Simulation summary

A (110)-oriented surface of MnRhTe in F-43m (10.7 Å film) was studied in WC, where its DOS within ~0.2 eV of E$_{F}$ equals 0.451 states/eV per atom, its spin polarization near the Fermi level equals 88.73 % and its maximum local spin moment equals 4.045 μB.
Within TM, a (11-20)-oriented surface of SrRhAs in P6$_{3}$/mmc (4.2 Å film) is found to have a DOS within ~0.2 eV of E$_{F}$ of 0.800 states/eV per atom.